Calculated properties

Formula, Space group, Case, Theory, Remark, Result, experimental value
ordered Ta1.5Nb0.5O5, "Amm2, orthorhombic", "V_Ta^{0} defect (site 1 of 3), periodic cell with 28 atoms", GGA-PBEsol, doubtful, largest spin moment on one atom 0.941 μB, -
ordered In0.5Al0.5P0.75As0.25, "Pmm2, orthorhombic", -, r²SCAN, -, calculated band gap 1.71 eV, -
Ga3PAs2, "Imm2, orthorhombic", "(010) slab, 5.9 Å slab", HSE06@PBE, -, electron affinity 4.64 eV, -
ordered Sn0.5Si0.25Ge0.25O2, "Pm, monoclinic", -, GGA-PBE, -, calculated band gap 0.68 eV, -
hexagonal close-packed ruthenium, -, -, LDA, -, density of states within about 0.2 eV of the Fermi level 0.771 states/eV per atom; mean Fermi velocity 6.761 10⁵ m/s, -
ordered Sn0.5Ge0.5Se0.5S0.5, "Pm, monoclinic", -, rVV10, -, energy of formation -0.43 eV per atom, -
Li2TaNbO6, R3, "neutral Ta vacancy, 40-atom cell", GGA-PBEsol, -, net spin moment of the cell 5 μB; largest spin moment on one atom 0.792 μB, -
ordered NbMoSe0.5S2.5, "Pm, monoclinic", -, GFN1-xTB (tight binding), -, density of states within about 0.4 eV of the Fermi level 0.513 states/eV per atom; shear modulus (Hill average) 45.18 GPa; Young's modulus (Hill average) 111.8 GPa; highest zone-centre vibration of the computed cell 354.9 cm⁻¹; energy of mixing from NbMoSe3 and NbMoS3 in the P21/m structure -19.33 meV/atom; Poisson's ratio (Hill average) 0.237, -
ScInN2, Pmm2, -, PET-OMat-S+D3(BJ) (machine-learned potential), -, bulk modulus 184 GPa, -
ordered Sn0.5Ge0.25Si0.25, "Cm, monoclinic", "(010) slab, 8.2 Å slab", revPBE, -, calculated band gap 0.00 eV, -
NiNbO4, P2/c, "(001) surface, 9.9 Å film", r²SCAN, -, electron affinity 6.98 eV, -
InGa2P2As, Cm, -, r²SCAN, -, lattice constant a 13.26 Å; lattice constant b 4.000 Å; lattice constant c 5.682 Å, -
CoSBr, -, sheet, GGA-PBEsol, -, work function 5.75 eV, -
ordered Ta2Mo0.5W0.5CN2, "Cm, monoclinic", -, PET-OMat-S (machine-learned potential), -, volume 10.8 Å³ per atom, -
Fe2P-type palladium silicide, -, -, GGA-PBEsol, -, lattice constant a 6.480 Å; lattice constant c 3.432 Å, "a = 6.48, c = 3.42 Å (C22)"
VOCl, Pmmn, -, PBE+D3(BJ), -, energy of formation -1.82 eV per atom, "formation enthalpy = -149 kcal/mol (TiOCl type, single crystal, recommended value)"
Sc2AsPO8, I-4m2, -, MACE-MPA-0 (machine-learned potential), -, energy of formation -2.73 eV per atom, -
MnLaSi, "P4/nmm, tetragonal", "V_Mn^{0} defect, periodic cell with 24 atoms", GGA-PBEsol, -, mean outward shift of the defect site's first shell of neighbours -0.294 Å; largest shift of a host atom 0.396 Å, -
NiPtGe2, "P21/m, monoclinic", "(010) slab, 7.2 Å slab", GGA-PBE, doubtful: it includes the strain energy of another functional's geometry, surface energy 1.28 J/m², -
PdCoSi2, "P21, monoclinic", "(100) slab, 4.6 Å slab", r²SCAN, -, work function 4.73 eV, -
zinc-blende ZnSe, -, "(110) slab, 6.0 Å slab", HSE06@PBE, -, ionization potential 6.34 eV, "ionisation energy = 6.82 eV ((110) face, photothreshold)"
GeBi2Te4, "R-3m, rhombohedral", "I_Te defect (3-fold site), 1/16 substitution", PET-MAD-S 1.6 (machine-learned potential), doubtful: it includes the strain energy of another functional's geometry, substitution energy -0.23 eV, -
RbCs5Cl6, "P-3m1, trigonal", "(10-10) slab, 12.6 Å slab", HSE06@PBE, -, electron affinity 1.92 eV, -
ordered WS1.5Te0.5, "P3m1, trigonal", "V_Te^{0} defect, 24-atom cell, chemical potentials of the pure elements", PET-OMat-S+D3(BJ) (machine-learned potential), -, defect formation energy 1.87 eV, -